freestanding (0001)-oriented α-Al2O3 (corundum structure, R-3c) film 7 cation layers thick, clean 2×2 slab cell, 1 Ga replacing Al per 78 Å² cell, dopants in the surface cation layer, indices w.r.t. the 4.8 × 4.8 × 13.0 Å cell | r²SCAN+rVV10 (remark: not checked against measurements) | average bond-vector change from doping in cation layer 7, counting from the doped side: 0.00 angstrom